Calculated properties

## amorphous InGaZnO4 generated with a cooling rate of 3 K/ps, O atom (bonded to 1 In and 2 Ga; 3.23 Å from the defect) at an O vacancy holding one H (charge +1; as H on metal; the missing O was bonded to 2 In and 1 Zn; nearest metals Zn at 1.8 Å, In at 2.1 Å, In at 2.1 Å, Ga at 3.3 Å and Zn at 3.5 Å)
HSE06 on r2SCAN geometries results
remark: such values missed their lab check; a learned potential made the glass
C_Q (e²qQ/h) of ¹⁷O: 5.18 MHz